{"compound": "amorphous SiO2 of low density", "system": "one triplet O2 molecule, at one cell's lowest site, centred 3.13 Å from the nearest atom of the undisturbed glass, closest contact O to O 3.13 Å", "method": "r2SCAN+rVV10", "remark": "not checked against measurements; the glass is a bond-switching model; the search can miss sites where the gas takes an electron or reacts", "ΔE_sol (free gas → dissolved state, negative if exothermic) [eV]": -0.24, "change in zero-point energy on dissolution [eV]": 0.01}